DFT results

We ran PBEsol+DMFT on TaMn2B (Cmcm) and found that its calculated Eg is 0.0 eV. When C26H12Br4FeO2S12 (C2/c) (biaxially strained by -2% in the (001) plane) is calculated with r2SCAN+D3(BJ), the magnetic moment is 0.1 μ_B/atom. We ran DFT (r2SCAN) on Zr3Se (Cmcm) (with the lattice vectors of Ti3Se) and found that its K0 is 260 GPa. We ran DFT (r2SCAN) on Ta2CrFe (P42/mmc) and found that its mean atomic volume is 14 Å3/atom. We ran hybrid DFT (HSE06) on Y2AlInN4 (Cmmm) and found that its theoretical density is 6.072 g/cm3, its mean NN distance is 2.184 Å, its cell length a is 6.648 Å, its b-axis length is 9.261 Å, its lattice constant c is 3.337 Å and its ⟨d⟩ from the Al site to its 6 NNs is 2.265 Å. We ran DFT (PBEsol) on Li2AgTaSeS3 (P1) and found that its theoretical density is 3.894 g/cm3, its mean NN distance is 2.325 Å, its cell length a is 7.665 Å, its b-axis length is 7.758 Å and its lattice constant c is 7.785 Å. We ran DD-PBE0 on AgAlGeO4 (I-4) and found that its calculated lowest direct band-gap energy E_dir is 3.419 eV. We ran DFT (PBEsol) on Ta3Rh5 (Cmmm) and found that its mean atomic volume is 15 Å3/atom. We ran DFT (r2SCAN) on Mg2SnSiN4 (I-42m) and found that its lowest photon energy hν with α ≥ 10 μm⁻¹ is 3.865 eV, its reflectance (589 nm) is 16.28 %, its real refractive index (589 nm) is 2.353, its extinction coefficient at 589 nm is 0.000, its real refractive index (193 nm) is 2.302 and its extinction coefficient at 193 nm is 1.039. When C6H10BrNO2 (P-1) is calculated with HSE06+D3, the mean atomic volume is 10 Å3/atom. We ran DFT (PBEsol) on In3Al2N2As3 (R3m) (with the lattice vectors of In3Al2N2P3) and found that its N(E) within ~0.2 eV of EF is 0.073 states/eV per atom. We ran HSE06+D3 on LiNCO (Cmcm) and found that its calculated Eg is 6.8 eV. We ran revM06 on Ga4SeS3 (P1) and found that its calculated Eg is 3.8 eV. When CdGaBiTe (R3m) (with the lattice vectors of CdGaSbTe) is calculated with MS-PBEl, the calculated Eg is 0.0 eV. When Ti2Pd4Ni2B (I4/mmm) is calculated with DFT (LDA), the magnetic moment is 0.2 μ_B/atom. When Cs3KAg2Sb2 (Pm) is calculated with hybrid DFT (HSE06), the calculated lowest direct band-gap energy E_dir is 1.638 eV, the orientationally averaged effective hole mass (harmonic average) is 1.871 m₀, the Voigt–Reuss–Hill shear modulus is 6.05 GPa, the modulus of elasticity (Hill average) is 15.99 GPa, the polycrystalline Poisson's ratio ν (Hill average) is 0.320 and the speed of sound (longitudinal, polycrystalline) is 2.253 km/s.